Q: What does r²SCAN + spin-orbit coupling give for mobile electrons in tetragonal lanthanum copper oxytelluride (P4/nmm)?
A: The Seebeck coefficient at 600 K and a carrier concentration of 1e+18 cm⁻³ is -520 uV/K, the Seebeck coefficient at 600 K and a carrier concentration of 1e+19 cm⁻³ is -324 uV/K, the Seebeck coefficient at 600 K and a carrier concentration of 1e+20 cm⁻³ is -150 uV/K and the Seebeck coefficient at 600 K and a carrier concentration of 1e+21 cm⁻³ is -101 uV/K.

Task: estimate the HSE06 result for hole-type charge carriers in cubic NdPdBi (F-43m).
Answer: Seebeck coefficient at 600 K and a carrier concentration of 1e+18 cm⁻³ 144 uV/K, Seebeck coefficient at 600 K and a carrier concentration of 1e+19 cm⁻³ 273 uV/K and Seebeck coefficient at 600 K and a carrier concentration of 1e+20 cm⁻³ 129 uV/K

Q: What does HSE06 + spin-orbit coupling give for hole-type charge carriers in rhombohedral Sr2Pd3O8 (R-3m)?
A: The Seebeck coefficient at 600 K and a carrier concentration of 1e+18 cm⁻³ is 727 uV/K, the Seebeck coefficient at 600 K and a carrier concentration of 1e+19 cm⁻³ is 529 uV/K, the Seebeck coefficient at 600 K and a carrier concentration of 1e+20 cm⁻³ is 332 uV/K and the Seebeck coefficient at 600 K and a carrier concentration of 1e+21 cm⁻³ is 146 uV/K.

Task: estimate the HSE06 + spin-orbit coupling result for mobile electrons in rhombohedral Sr4ZnRe2O12 (R-3m).
Answer: Seebeck coefficient at 600 K and a carrier concentration of 1e+18 cm⁻³ -785 uV/K, Seebeck coefficient at 600 K and a carrier concentration of 1e+19 cm⁻³ -587 uV/K, Seebeck coefficient at 600 K and a carrier concentration of 1e+20 cm⁻³ -388 uV/K and Seebeck coefficient at 600 K and a carrier concentration of 1e+21 cm⁻³ -190 uV/K